Computed values

| crystal | space group | method | computed band gap [eV] |
|---|---|---|---|
| ZnGe(PO4)2 | P3221 | HSE06 | 5.72 |
| ordered WTe0.5S1.5 | P3m1 | HSE06 | 0.92 |
| CaV4O6 | Cmcm | HSE06 | 0.41 |
| Ca2TaMoO6 | P21/c | HSE06 | 2.17 |
| Cs2Mg3SnP4 | Cm | HSE06 | 0.78 |
| ThTiO4 | I41/a | HSE06 | 5.51 |
| Pt2S3 | R-3m | HSE06 | 0.00 |
| Sr2Sn3O8 | C2/m | r2SCAN | 3.07 |